Formula  Space group  Case  Theory  Calculated band gap [eV]
ordered Rb0.5K0.5H2N  #6  +0.75% uniaxial strain along [100]  DFT-PBEsol  2.26
ordered Ge0.1875Si0.8125  #8  +1% uniaxial strain along [100]  GFN1-xTB (tight binding)  0.40